Computed values

cubic MnSe (100)/tetragonal ZnSnP₂ (110) interface by r2SCAN+rVV10 => interface separation energy 0.82 J/m^2, minimum distance across the interface d_min 2.51 angstrom, interfacial dipole energy -0.66 eV